Relaxed structures from a DFT study of rutile TiO2; (111) film at -3% biaxial strain

They can include metastable forms, forms that only their symmetry keeps from distorting, and reference structures, such as a clean host or a free molecule. Many lattices were held, and may come from another functional. Learned potentials proposed many of the starting structures, and made any amorphous part.

A crystal, started in the rutile structure (TiO2), relaxed in r2SCAN+rVV10 while clamped as a (111) film:
{"group": "Cm", "cell": {"a": 13.186, "b": 6.288, "c": 6.399, "beta": 116.16}, "sites": [["O", "2a", 0.0021, 0, 0.3086], ["O", "2a", 0.0026, 0.5, 0.8083], ["O", "2a", 0.2469, 0.5, 0.4477], ["O", "2a", 0.2474, 0, 0.9464], ["O", "2a", 0.2522, 0, 0.5575], ["O", "2a", 0.2525, 0.5, 0.0593], ["O", "2a", 0.4971, 0, 0.1967], ["O", "2a", 0.4974, 0.5, 0.6976], ["O", "4b", 0.1249, 0.1962, 0.128], ["O", "4b", 0.1249, 0.3037, 0.6282], ["O", "4b", 0.3749, 0.1963, 0.3781], ["O", "4b", 0.3749, 0.3037, 0.8781], ["Ti", "2a", 0.1237, 0, 0.6237], ["Ti", "2a", 0.1239, 0.5, 0.1268], ["Ti", "2a", 0.2497, 0.5, 0.7556], ["Ti", "2a", 0.2499, 0, 0.2471], ["Ti", "2a", 0.3737, 0, 0.8699], ["Ti", "2a", 0.3739, 0.5, 0.3811], ["Ti", "2a", 0.4998, 0.5, 0.0037], ["Ti", "2a", 0.4999, 0, 0.499]]}

A crystal, started in the rutile structure (TiO2), relaxed in LDA while clamped as a (111) film:
{"group": "Cm", "cell": {"a": 6.356, "b": 6.244, "c": 2.933, "beta": 92.88}, "sites": [["O", "2a", 0.1977, 0.5, 0.0072], ["O", "2a", 0.3033, 0, 0.9842], ["O", "4b", 0.0011, 0.1965, 0.4948], ["Ti", "2a", 0.4983, 0.5, 0.9948], ["Ti", "2a", 0.4984, 0, 0.5013]]}
